Computed values

CdSe [P42/mnm]
functional: DFT (r2SCAN)
median optical transition energy E_med: 5.180 eV

F3O3Tl3W [R3]
functional: hybrid DFT (HSE06)
remark: doubtful: it relaxed to a cell whose proportions differ from the given one's by over 8%
median optical transition energy E_med: 8.063 eV

Si [P43212]
functional: optB88-vdW
median optical transition energy E_med: 2.919 eV

Al4AsGa2P5 [P1]
functional: WC
median optical transition energy E_med: 4.431 eV
alloy formation enthalpy from the R3 parent compounds Ga6AsP5 and Al6AsP5: 3.070 meV/atom

O6TeW [R-3]
functional: DFT (PBEsol)
median optical transition energy E_med: 4.749 eV
alloy formation enthalpy from the R-3c parent compounds TeO3 and WO3: 10.52 meV/atom

chalcopyrite CuGaTe2
functional: DFT (r2SCAN)
median optical transition energy E_med: 3.489 eV

PRhS [P213]
functional: SCAN+rVV10
median optical transition energy E_med: 3.932 eV

AgGaMg2S3Se [Cm]
functional: TASK
median optical transition energy E_med: 8.168 eV

cubic Ge2Lu2O7
functional: DFT (r2SCAN)
median optical transition energy E_med: 10.32 eV

Ag2CdSiS4 [Pmn21]
functional: OFR2
median optical transition energy E_med: 5.673 eV

ZrTeSe4 [P2/m], Hf substituting for Zr, 1 in 4
functional: r2SCAN+rVV10
median optical transition energy E_med: 2.742 eV

MgO [Fm-3m]
functional: LAK
median optical transition energy E_med: 12.81 eV